First-principles data

When Zn$_{4}$Pt$_{15}$Pd (P4/mmm) is calculated with r2SCAN meta-GGA, the real part of the dielectric function at 633 nm is -14 and the dielectric loss factor ε″ at 633 nm wavelength is 22.
We ran r2SCAN+rVV10 on Y$_{3}$GeTe$_{2}$ (C2/c) and found that its real part of the dielectric function at 633 nm is 7.5 and its dielectric loss factor ε″ at 633 nm wavelength is 7.6.
When La$_{6}$Ge$_{2}$PS$_{3}$ (C2/m) is calculated with r2SCAN+rVV10, the real part of the dielectric function at 633 nm is 4.5 and the dielectric loss factor ε″ at 633 nm wavelength is 6.6.
We ran r2SCAN meta-GGA on Zn$_{6}$Ag$_{5}$Y$_{3}$ (Immm) and found that its real part of the dielectric function at 633 nm is -12 and its dielectric loss factor ε″ at 633 nm wavelength is 13.
We ran r2SCAN meta-GGA on AlGa$_{3}$Hf$_{3}$ (Cmcm) and found that its real part of the dielectric function at 633 nm is 3.8 and its dielectric loss factor ε″ at 633 nm wavelength is 19.
When AuRa$_{4}$ (Pm$\bar{3}$m) is calculated with r2SCAN meta-GGA, the real part of the dielectric function at 633 nm is -6.4 and the dielectric loss factor ε″ at 633 nm wavelength is 11.
When Bi$_{3}$GaZr$_{5}$ (P6$_{3}$/mcm) is calculated with r2SCAN meta-GGA, the real part of the dielectric function at 633 nm is 0.20 and the dielectric loss factor ε″ at 633 nm wavelength is 20.
We ran r2SCAN meta-GGA on InMn$_{2}$Zr$_{2}$ (Cmmm) and found that its real part of the dielectric function at 633 nm is -0.75 and its dielectric loss factor ε″ at 633 nm wavelength is 23.